Computed values

| Crystal | Space group | Method | Result |
|---|---|---|---|
| rhombohedral In₇NAs₆ | No. 146 | r2SCAN meta-GGA | density 5.747 g/cm³; mean distance to the nearest neighbour 2.476 Å; lattice constant a 11.10 Å; lattice constant c 10.30 Å; mean distance from the In site to its first shell of neighbours 2.522 Å |
| orthorhombic TaNbNi | No. 46 | r2SCAN meta-GGA | volume 15.5 Å³/atom |